Simulation summary

| Formula | System | Method | Remark | Thermodynamic threshold energy at 0 K [eV] |
|---|---|---|---|---|
| the gas-phase ion-pair formation e⁻ + NiCl2(cod) → NiCl(cod)⁺ + Cl⁻ + e⁻ | cod: 1,5-cyclooctadiene | r²SCAN-D4//ωB97X-D3(BJ) | not checked against measurements; a ground state's spin is unsure | 6.55 |
| electron-impact cracking of NbOF$_{3}$ gas to NbOF$_{2}$⁺ + F + 2e⁻ | - | r²SCAN-D4//ωB97X-D3(BJ) | not checked against measurements | 15.03 |
| appearance of H⁺ from gaseous TiH$_{2}$F$_{2}$ under electron impact (co-products: TiHF$_{2}$ + 2 e⁻) | - | ωB97M-V//ωB97X-D3(BJ) | not checked against measurements | 15.78 |
| appearance of H⁺ from gaseous GeH$_{3}$(NCO) under electron impact (co-products: GeH$_{2}$(NCO) + 2 e⁻) | - | ωB97M-V//ωB97X-D3(BJ) | not checked against measurements | 16.94 |
| the gas-phase ion-pair formation e⁻ + GaMe(nBu) → GaMe⁺ + nBu⁻ + e⁻ | - | ωB97M-V//ωB97X-D3(BJ) | not checked against measurements | 9.04 |
| gas-phase dissociative ionization e⁻ + Ni(EtCp) → Ni⁺ + EtCp + 2 e⁻ | - | CCSD(T)//ωB97X-D3(BJ) | not checked against measurements; a large triples correction | 10.80 |
| Cl⁻ production by DEA to gas-phase YCl$_{3}$(OH$_{2}$) with YCl$_{2}$(OH$_{2}$) as the neutral fragment | - | ωB97M-V//ωB97X-D3(BJ) | not checked against measurements | 2.06 |
| F⁻ production by DEA to gas-phase SiF$_{2}$(OSiH$_{3}$) with SiF(OSiH$_{3}$) as the neutral fragment | - | CCSD(T)//ωB97X-D3(BJ) | not checked against measurements | 1.22 |
| gas-phase dissociative ionization e⁻ + Si(nBu)Cl3 → Si(nBu)Cl2⁺ + Cl + 2 e⁻ | - | PBE0-D3(BJ)//ωB97X-D3(BJ) | not checked against measurements | 11.45 |
| gas-phase dissociative ionization e⁻ + Ni(CO)3(PMe3) → Ni(CO)2(PMe3) + CO⁺ + 2 e⁻ | - | B2GP-PLYP-D3(BJ)//ωB97X-D3(BJ) | not checked against measurements | 15.85 |
| electron-attachment-induced fragmentation of vapor-phase InCl$_{2}$I into InClI⁻ and neutral Cl | - | CCSD(T)//ωB97X-D3(BJ) | not checked against measurements | 0.30 |
| gas-phase dissociative ionization e⁻ + InMe2Cl → InMe2 + Cl⁺ + 2 e⁻ | - | B2GP-PLYP-D3(BJ)//ωB97X-D3(BJ) | not checked against measurements | 17.18 |
| gas-phase dissociative ionization e⁻ + MoCp2F2 → MoCp2F⁺ + F + 2 e⁻ | - | PBE0-D3(BJ)//ωB97X-D3(BJ) | not checked against measurements | 9.93 |
| gas-phase dissociative electron attachment e⁻ + CH2=CMeCOOMe → CH3C(CH2)C(O)OCH2⁻ + H | parent molecule: methyl methacrylate | ωB97M-V//ωB97X-D3(BJ) | not checked against measurements | 3.58 |
| gas-phase DEA pathway of CF$_{3}$SH with CF$_{3}$⁻ as the ionic fragment and SH as the neutral fragment | parent molecule: trifluoromethanethiol | CCSD(T)//ωB97X-D3(BJ) | not checked against measurements | 1.51 |
| appearance of F⁺ from gaseous ZrF$_{4}$(PH$_{3}$) under electron impact (co-products: ZrF$_{3}$(PH$_{3}$) + 2 e⁻) | - | r²SCAN-D4//ωB97X-D3(BJ) | not checked against measurements | 24.17 |